Q: What does BEEF-vdW give for Si substituting for As in SrIr2As2 (I4/mmm) (1 in 10)?
A: The substitution energy is -0.54 eV.

Q: What does DFT (LDA) give for the (001) surface of TiNbSb (P4/nmm) (17.6 Å film)?
A: The work function Φ is 3.64 eV.

Q: What does DFT (r2SCAN) give for Ag8P (I4/mmm)?
A: The average volume per atom is 17.1 Å^3/atom.

Task: estimate the hybrid DFT (HSE06) result for the Pb_{Ti} defect (site 1 of 4) in rhombohedral Hf1 N7 Ti4 Zr2 (No. 160) (Pb doping level: 25%).
Answer: average DOS within approximately ±0.4 eV of the Fermi level 0.207 states/eV per atom

Task: estimate the TM result for the Cd_{In} defect (site 2 of 3) in trigonal As1 B3 In3 P5 (No. 156) (1 of 9 replaced).
Answer: average DOS within approximately ±0.4 eV of the Fermi level 0.131 states/eV per atom

Q: What does MS-B86bl give for the (10-10) facet of hexagonal Cu2 Mg1 Sc1 (No. 194) (film 7.6 angstroms in thickness)?
A: The average DOS within approximately ±0.2 eV of the Fermi level is 0.688 states/eV per atom.

Q: What does MACE-MPA-0+D3(BJ) (machine-learned potential) give for MgCd4Se2Te3 (Cm)?
A: The wavenumber of the lowest-lying optical phonon at the Brillouin zone centre (negative if imaginary) is 29.37 cm⁻¹.

Q: What does hybrid DFT (HSE06) give for a sheet of Cu2CrS4 (I-42m) (1 layer)?
A: The theoretical direct gap Eg,dir is 1.650 eV.

Q: What does HSE03 give for the (100) facet of tetragonal Ag2 Al1 B1 Se4 (No. 82) (film 8.6 angstroms in thickness)?
A: The valence band maximum below the vacuum level is 5.91 eV.

Q: What does hybrid DFT (HSE06) give for Zr3Ir (I-42m)?
A: The average DOS within approximately ±0.4 eV of the Fermi level is 0.886 states/eV per atom.

Q: What does hybrid DFT (HSE06) give for cubic F6 Ta1 Tl1 (No. 225)?
A: The average volume per atom is 27.1 Å^3/atom.

Q: What does HSEsol give for a (100) slab of Eu1 F1 Sb1 Zn1 (thickness: approx. 8 Å)?
A: The net magnetization is 1.75 Bohr magnetons per atom.

Q: What does DFT (r2SCAN) give for the (11-20) surface of SrIrGaO6 (P312) (5.1 Å film)?
A: The E_surf is 0.63 J/m².

Task: estimate the DFT-PBEsol result for the (110) facet of tetragonal Al2 Rh1 Ta1 (No. 123) (film 12.4 angstroms in thickness).
Answer: theoretical E_gap 0.00 eV

Task: estimate the hybrid DFT (HSE06) result for the Mo_{Al} defect in normal spinel MgAl2O4 (1 of 16 replaced) (remark: doubtful: two programs disagree under PBEsol).
Answer: highest spin magnetic moment among all atomic sites 1.927 μB

Task: estimate the revTPSS result for the (11-20) facet of rhombohedral Ge2 S1 Te1 (No. 160) (film 6.0 angstroms in thickness).
Answer: theoretical E_gap 0.52 eV

Task: estimate the GFN1-xTB (tight binding) result for Ti8PbO9 (R3m) (far pair) (remark: doubtful: it includes the strain energy of another functional's geometry).
Answer: defect pairing energy (negative when pairing is favourable) 0.134 eV

Q: What does DFT-PBEsol give for the (100) surface of CaMgSi2P4 (I-4) (6.3 Å film)?
A: The valence band maximum below the vacuum level is 5.42 eV.

Q: What does hybrid DFT (HSE06) give for the (001) facet of orthorhombic Pd1 Sc1 (No. 63) (film 8.9 angstroms in thickness)?
A: The theoretical E_gap is 0.00 eV.
As measured, bulk Pd1 Sc1 (CsCl type, Pm-3m) has a band gap of 0 eV (a metal, no gap).

Q: What does hybrid DFT (HSE06) give for In3P2As (C2)?
A: The theoretical direct gap Eg,dir is 1.008 eV.

Task: estimate the PET-OMAD-S (machine-learned potential) result for a neutral In-on-Sc antisite in ScCo2In (P4/mmm) (32-atom cell, from the pure elements).
Answer: formation enthalpy 1.21 eV

Task: estimate the mBEEF result for the (11-20) facet of rhombohedral Fe2 La1 Si1 (No. 160) (film 5.9 angstroms in thickness).
Answer: average DOS within approximately ±0.2 eV of the Fermi level 0.608 states/eV per atom, electron spin polarization in an energy window around EF -6.98 % and highest spin magnetic moment among all atomic sites 2.450 μB

Task: estimate the DFT (r2SCAN) result for trigonal Cu2 In1 La1 O4 (No. 164) (remark: doubtful).
Answer: hole effective mass mh* harmonically averaged over directions 3.627 mₑ

Task: estimate the PBEsol+D3(BJ) result for the I_{S} defect in tetragonal Cd2 Hg1 S1 Te2 (No. 119) (1 of 5 replaced).
Answer: theoretical electronic gap between occupied and empty levels 0.000 eV